First-principles data

## LaRu2AsN in Cmcm
DFT-r2SCAN results
shortest Ru–N distance: 1.89 Å
shortest Ru–As distance: 2.51 Å
shortest La–N distance: 2.72 Å

## SrNiPd2In4 in R-3m
DFT-r2SCAN results
shortest Ni–In distance: 2.75 Å
shortest Pd–In distance: 2.75 Å
shortest Sr–In distance: 3.40 Å

## C18H12F3NO3 in P-1
r2SCAN+rVV10 results
shortest C–H distance: 1.08 Å
shortest C–O distance: 1.20 Å
first-neighbor distance r(C–C): 1.34 Å
shortest C–F distance: 1.35 Å
shortest C–N distance: 1.37 Å

## InPO4·2H2O in P21/c
DFT-r2SCAN results
shortest H–O distance: 0.98 Å
shortest P–O distance: 1.54 Å
shortest In–O distance: 2.11 Å

## C2H6Se2 in Fdd2
r2SCAN+rVV10 results
shortest C–H distance: 1.09 Å
shortest C–Se distance: 1.96 Å

## MnGeOS in Pbca
DFT-r2SCAN results
shortest Ge–O distance: 1.90 Å
shortest Mn–O distance: 2.15 Å
shortest Ge–S distance: 2.36 Å

## Ag2NpI8 in C2/m
r2SCAN+rVV10 results
first-neighbor distance r(I–I): 2.74 Å
shortest Ag–I distance: 2.76 Å
shortest Np–I distance: 3.00 Å

## Rb3Pr3ZrS8 in R-3m
r2SCAN+rVV10 results
shortest Zr–S distance: 2.62 Å
shortest Pr–S distance: 2.84 Å
shortest Rb–S distance: 3.31 Å

## VMo2 in I4/mmm
DFT-r2SCAN results
shortest V–Mo distance: 2.67 Å

## MgIrAuZn in Pmmm
DFT-r2SCAN results
shortest Ir–Zn distance: 2.70 Å
shortest Mg–Au distance: 2.70 Å

## Ba8IrAg2 in C2/m
r2SCAN+rVV10 results
first-neighbor distance r(Ag–Ag): 2.88 Å
shortest Ba–Ir distance: 2.97 Å
shortest Ba–Ag distance: 3.32 Å

## Y2Mn5Co12 in R-3m
DFT-r2SCAN results
first-neighbor distance r(Co–Co): 2.40 Å
shortest Mn–Co distance: 2.42 Å
first-neighbor distance r(Mn–Mn): 2.48 Å
shortest Y–Mn distance: 3.00 Å